Computed values

[r2SCAN+rVV10] SmB6O8[B(OH)3](OH)5 (P-1) (remark: 4f levels left out): pressure derivative of the band gap = 133 meV/GPa, calculated bandgap volume deformation potential α_V = -4.55 eV, calculated volume deformation potential of the minimum direct band gap = -4.58 eV, bulk modulus (K) = 34.2 GPa